Calculated properties

Q: What does rev-vdW-DF2//r2SCAN+rVV10 give for the reaction O-H* + ZrCl4 → O-ZrCl3* + HCl (first ligand exchange) on hydroxylated α-Al2O3(0001), with 5.1 terminal OH and 5.1 bridging OH per nm² (1.37 nm² cell) (remark: r2SCAN+rVV10 missed its lab check on barriers)?
A: The saddle-point energy relative to the reactant asymptote is -0.57 eV and the transition-state energy relative to the adsorbed products is 0.23 eV.

Q: What does HSE06-D3(BJ)//r2SCAN+rVV10 give for the etch step (*N)TiF3 + HCl(g) → *NH + TiClF3(g) (HCl breaking the last Ti-N back bond; once the site has reacted with 2 HF; Ti in place of the reacting Si atom; the site also has a dative bond to *NH; the site also has a dative bond to *NH2) on β-Si3N4(0001) with 6.0 NH2 and 6.0 NH per nm² (1.50 nm² cell) (remark: r2SCAN+rVV10 missed its lab check on barriers; a higher saddle may lie on the way; a lower path may exist; the reference surface relaxed to a lower form)?
A: The saddle-point energy relative to the separated-reactant asymptote is 3.06 eV and the transition-state energy relative to the adsorbed products is 3.21 eV.

Q: What does RPBE//r2SCAN+rVV10 give for the reaction Si2H6(g) → SiH3* + SiH3* (dissociative adsorption; SiH3 goes to the In adatom and SiH3 to the In rest atom) at an adatom and the nearest rest atom (bare In and bare In) on clean InN(0001)-2×2 with In adatoms (1.30 nm² cell) (remark: r2SCAN+rVV10 missed its lab check on barriers; a lower path may exist; its electronic state is in doubt)?
A: The ΔE$_{TS}$ with reactants at infinite separation as reference is 1.06 eV and the reverse activation energy is 1.25 eV.

Q: What does r2SCAN+rVV10 give for the reaction Si-O + H2O → Si-OH + H-O of one molecule with one Si-O bond in amorphous TiSi2O6 (at one 1.64 Å bond picked for a low product, with the attacked Si bonded to 4 O, and the leaving O to 1 Si and 1 Ti at an angle of 140° to the bond) (remark: barely checked against measurements; a learned potential made the glass; probably about 0.2 eV too low, to judge by coupled cluster on molecules; the search is unsure in glasses with a metal)?
A: The saddle-point energy (isolated molecule + pristine glass taken as zero) is 0.08 eV.

Task: estimate the rev-vdW-DF2 on r2SCAN+rVV10 geometries result for the reaction Si-Si + HCl → Si-Cl + H-Si of one molecule with one Si-Si bond in Si$_{44}$O$_{66}$ model of amorphous SiOₓ with x = 1.5 (minimum from a search over such bonds) (remark: barely checked against measurements; the glass is a bond-switching model; probably about 0.2 eV too low, to judge by coupled cluster on molecules).
Answer: saddle-point energy (isolated molecule + pristine glass taken as zero) 0.76 eV

Q: What does r2SCAN+rVV10 give for the reaction La-O + H2 → La-H + H-O of one molecule with one La-O bond in a-LaAlO$_3$ (single site chosen for a low-energy product: bond length 2.22 Å, La under attack bound to 6 O, departing O bound to 3 La with angles of 118° and 127° to that bond) (remark: barely checked against measurements; a learned potential made the glass; probably about 0.2 eV too low, to judge by coupled cluster on molecules; the search is unsure in glasses with a metal; the attacked bond doesn't fully break)?
A: The saddle-point energy (isolated molecule + pristine glass taken as zero) is 0.54 eV and the E$_{TS}$ − E(lowest state of the molecule beside the bond) is 0.48 eV.

Task: estimate the rev-vdW-DF2 on r2SCAN+rVV10 geometries result for the reaction Si-O + HF → Si-F + H-O of one molecule with one Si-O bond in a-CaMgSi$_2$O$_6$ (for one 1.62 Å Si–O bond chosen for a low-energy transition state, attacked Si bonded to 4 O, leaving O bonded to 1 Si and 2 Mg at 110° and 120° to that bond) (remark: barely checked against measurements; a learned potential made the glass; other bonds change too; probably about 0.2 eV too low, to judge by coupled cluster on molecules; the search is unsure in glasses with a metal; the highest of 2 saddles; the attacked bond doesn't fully break).
Answer: saddle-point energy (isolated molecule + pristine glass taken as zero) -0.32 eV

Task: estimate the r2SCAN+rVV10 result for the etch step (*N)(*O)2Si(NH2) + HCl(g) → (*N)(*O)SiCl(NH2) + *OH (HCl breaking the Si-O back bond) on a-Si$_2$N$_2$O with coverages of 1.7 nm⁻² for NH$_2$, 3.4 nm⁻² for OH and 3.4 nm⁻² for NH (reacting Si: initial d(Si-O) = 1.63, 1.64 Å, d(Si-N) = 1.71, 1.72 Å, 1.63 Å bond broken, 1.18 nm² supercell) (remark: this method missed its lab check on barriers; a higher saddle may lie on the way; its edge-sharing tetrahedra may be unusually reactive; one patch of a glass that a learned potential made; one site of one small amorphous model; the saddle covers only a later part of the step; the surface is metastable, as it has a lower form).
Answer: saddle-point energy relative to the separated-reactant asymptote 0.41 eV

Task: estimate the r2SCAN on r2SCAN+rVV10 geometries result for the reaction Si-C + H2 → Si-H + H-C of one molecule with one Si-C bond in hydrogenated amorphous silicon carbonitride (SiCN:H) with 21% H (modelled as Si46N32C26H28) (at one 1.9 Å bond picked for a low product, with the attacked Si bonded to 2 N and 2 C, and the leaving C to 3 Si at angles of 110° and 117° to the bond) (remark: barely checked against measurements; the glass is a bond-switching model; other bonds change too; this glass's gap and easiest reactions may be those of defects; probably about 0.2 eV too low, to judge by coupled cluster on molecules).
Answer: saddle-point energy (isolated molecule + pristine glass taken as zero) 2.53 eV and E$_{TS}$ − E(lowest state of the molecule beside the bond) 1.64 eV

Task: estimate the rev-vdW-DF2 on r2SCAN+rVV10 geometries result for the reaction Sr-O + NH3 → Sr-NH2 + H-O of one molecule with one Sr-O bond in a-SrTiO$_3$ (3 typical bonds, averaged) (remark: barely checked against measurements; a learned potential made the glass; probably about 0.2 eV too low, to judge by coupled cluster on molecules; the search is unsure in glasses with a metal; at some sites the attacked bond doesn't fully break).
Answer: saddle-point energy (isolated molecule + pristine glass taken as zero) 1.78 eV

Q: What does rev-vdW-DF2 on r2SCAN+rVV10 geometries give for the reaction Si-H + HBr → Si-Br + H2 of one molecule with one Si-H bond in Si-rich hydrogenated amorphous silicon nitride (a-SiN:H, 13 at.% H, Si$_{52}$N$_{56}$H$_{16}$ supercell) (minimum from a search over such bonds) (remark: barely checked against measurements; the glass is a bond-switching model; probably about 0.2 eV too low, to judge by coupled cluster on molecules; the molecule may have easier ways to react)?
A: The saddle-point energy (isolated molecule + pristine glass taken as zero) is -0.12 eV.

Q: What does PBE0-D3(BJ) on r2SCAN+rVV10 geometries give for the reaction Ta-O + H2S → Ta-SH + H-O of one molecule with one Ta-O bond in a-Ta$_2$O$_5$ (one bond chosen for a low-lying TS, d(Ta–O) = 2.01 Å, ∠Ta–O–Ta = 100° and 141° from this bond, 5 O on the attacked Ta, 3 Ta on the leaving O) (remark: barely checked against measurements; a learned potential made the glass; probably about 0.2 eV too low, to judge by coupled cluster on molecules; the search is unsure in glasses with a metal; the attacked bond doesn't fully break; the product is barely a minimum)?
A: The saddle-point energy (isolated molecule + pristine glass taken as zero) is 0.68 eV and the E$_{TS}$ − E(lowest state of the molecule beside the bond) is 0.78 eV.

Task: estimate the r2SCAN+rVV10 result for the reaction Ge-Se + HF → Ge-F + H-Se of one molecule with one Ge-Se bond in a-GeSe$_2$ (local geometry of one site selected for a low transition state: Ge–Se 2.44 Å, Ge–Se–Ge 94°, 2 Se nearest neighbours at the attacked Ge, 2 Ge at the leaving Se) (remark: barely checked against measurements; a learned potential made the glass; probably about 0.2 eV too low, to judge by coupled cluster on molecules; the attacked bond doesn't fully break).
Answer: saddle-point energy (isolated molecule + pristine glass taken as zero) 0.39 eV and E$_{TS}$ − E(lowest state of the molecule beside the bond) 0.79 eV

Task: estimate the HSE06-D3(BJ)//r2SCAN+rVV10 with a CCSD(T) cluster correction result for the etch step (*O)3Si(OH) + HF(g) + NH3(g) → (*O)3SiF + H2O(g) + NH3(g) (HF replacing OH, with NH3 as the proton's relay) on silylated a-SiO$_2$ (OSiMe3: 2.1 nm⁻², OH: 2.1 nm⁻²) (Si site with initial Si-O bond lengths of 1.60, 1.61, 1.62 and 1.65 Å, cleavage of the 1.62 Å bond, 1.45 nm² surface cell) (remark: r2SCAN+rVV10 missed its lab check on barriers; one patch of a glass that a learned potential made; one site of one small amorphous model).
Answer: saddle-point energy relative to the separated-reactant asymptote -0.28 eV and transition-state energy relative to the adsorbed products 0.92 eV

Q: What does r2SCAN+rVV10 give for the reaction Si-O + CH3OH → Si-OCH3 + H-O of one molecule with one Si-O bond in amorphous SiOCN with 11% H (modelled as Si40O40N18C10H14) (at one 1.68 Å bond picked for a low product, with the attacked Si bonded to 2 O, 1 N and 1 C, and the leaving O to 2 Si at an angle of 153° to the bond) (remark: barely checked against measurements; the glass is a bond-switching model; probably about 0.2 eV too low, to judge by coupled cluster on molecules)?
A: The saddle-point energy (isolated molecule + pristine glass taken as zero) is 0.69 eV and the E$_{TS}$ − E(lowest state of the molecule beside the bond) is 1.45 eV.

Task: estimate the PBE0-D3(BJ) on r2SCAN+rVV10 geometries result for the reaction S-S + NH3 → S-NH2 + H-S of one molecule with one S-S bond in a-GeS$_2$ (at one 2.06 Å bond picked as typical, with the attacked S bonded to 2 S, and the leaving S to 1 S and 1 Ge at an angle of 96° to the bond) (remark: barely checked against measurements; a learned potential made the glass; probably about 0.2 eV too low, to judge by coupled cluster on molecules).
Answer: saddle-point energy (isolated molecule + pristine glass taken as zero) 1.25 eV and E$_{TS}$ − E(lowest state of the molecule beside the bond) 1.66 eV

Task: estimate the PBE0-D3(BJ) on r2SCAN+rVV10 geometries result for the reaction Si-C + H2S → Si-SH + H-C of one molecule with one Si-C bond in hydrogenated amorphous silicon carbide (SiC:H) with 42% H (modelled as Si40C44H60) (at one 1.9 Å bond picked for a low transition state, with the attacked Si bonded to 4 C, and the leaving C to 4 Si at angles of 84°, 104° and 136° to the bond) (remark: barely checked against measurements; the glass is a bond-switching model; probably about 0.2 eV too low, to judge by coupled cluster on molecules).
Answer: saddle-point energy (isolated molecule + pristine glass taken as zero) 1.26 eV and E$_{TS}$ − E(lowest state of the molecule beside the bond) 1.41 eV

Q: What does rev-vdW-DF2 on r2SCAN+rVV10 geometries give for the reaction Sn-O + H2 → Sn-H + H-O of one molecule with one Sn-O bond in a-SnO$_2$ (minimum from a search over such bonds) (remark: barely checked against measurements; a learned potential made the glass; probably about 0.2 eV too low, to judge by coupled cluster on molecules; the search is unsure in glasses with a metal; reducing the cations instead may be far more favourable; the attacked bond doesn't fully break; the H passes by way of another atom)?
A: The saddle-point energy (isolated molecule + pristine glass taken as zero) is 0.80 eV.

Q: What does PBE0-D3(BJ) on r2SCAN+rVV10 geometries give for the reaction As-Se + HF → As-F + H-Se of one molecule with one As-Se bond in amorphous As2Se3 (at one 2.41 Å bond picked for a low transition state, with the attacked As bonded to 3 Se, and the leaving Se to 2 As at an angle of 89° to the bond) (remark: barely checked against measurements; a learned potential made the glass; probably about 0.2 eV too low, to judge by coupled cluster on molecules)?
A: The saddle-point energy (isolated molecule + pristine glass taken as zero) is 0.78 eV and the E$_{TS}$ − E(lowest state of the molecule beside the bond) is 1.19 eV.

Task: estimate the RPBE//r2SCAN+rVV10 result for the etch step (*Si)2(*SiBr)SiBr + Cl(g) → (*Si)2SiBrCl + *SiBr• (Cl• breaking the Si-Si dimer bond) on Br-terminated Si(100)-(2×1), one Br per dimer atom (1.18 nm² surface cell) (remark: r2SCAN+rVV10 missed its lab check on barriers; a barrierless path may exist; semilocal DFT tends to lower or remove radicals' barriers; without the halogen atom's spin-orbit coupling).
Answer: saddle-point energy relative to the separated reactants 0.41 eV

Q: What does PBE0-D3(BJ) on r2SCAN+rVV10 geometries give for the reaction W-O + H2 → W-H + H-O of one molecule with one W-O bond in amorphous WO3 (at one 1.69 Å bond picked as typical, with the attacked W bonded to 5 O, and the leaving O to 1 W) (remark: barely checked against measurements; a learned potential made the glass; its cells are open ones, with large voids; probably about 0.2 eV too low, to judge by coupled cluster on molecules; the search is unsure in glasses with a metal; reducing the cations instead may be far more favourable; the attacked bond doesn't fully break)?
A: The saddle-point energy (isolated molecule + pristine glass taken as zero) is 1.87 eV and the E$_{TS}$ − E(lowest state of the molecule beside the bond) is 1.95 eV.

Q: What does PBE0-D3(BJ) on r2SCAN+rVV10 geometries give for the reaction B-N + CH3OH → B-OCH3 + H-N of one molecule with one B-N bond in amorphous SiBCN with 8 at.% H (Si$_{28}$B$_{24}$N$_{54}$C$_8$H$_{10}$ model) (minimum from a search over such bonds) (remark: barely checked against measurements; the glass is a bond-switching model; this glass's gap and easiest reactions may be those of defects; probably about 0.2 eV too low, to judge by coupled cluster on molecules; the molecule may have easier ways to react; the attacked bond doesn't fully break)?
A: The saddle-point energy (isolated molecule + pristine glass taken as zero) is -0.77 eV.

Task: estimate the PBE0-D3(BJ) on r2SCAN+rVV10 geometries result for the reaction Si-C + H2S → Si-SH + H-C of one molecule with one Si-C bond in H-free a-SiO_xC_y with 9 at.% C (cell composition Si$_{42}$C$_{10}$O$_{64}$) (one typical bond, r(Si–C) = 1.89 Å, CN(attacked Si) = 2 O + 2 C, CN(leaving C) = 4 Si, θ at C = 82°, 112°, 120° relative to the bond) (remark: barely checked against measurements; the glass is a bond-switching model; probably about 0.2 eV too low, to judge by coupled cluster on molecules).
Answer: saddle-point energy (isolated molecule + pristine glass taken as zero) 3.27 eV and E$_{TS}$ − E(lowest state of the molecule beside the bond) 3.72 eV

Q: What does r2SCAN+rVV10 give for the reaction Hf-N + HCl → Hf-Cl + H-N of one molecule with one Hf-N bond in a-Hf$_2$Si$_2$O$_5$N$_2$ (minimum from a search over such bonds) (remark: barely checked against measurements; a learned potential made the glass; probably about 0.2 eV too low, to judge by coupled cluster on molecules; the search is unsure in glasses with a metal; the molecule may have easier ways to react; the attacked bond doesn't fully break)?
A: The saddle-point energy (isolated molecule + pristine glass taken as zero) is 0.68 eV.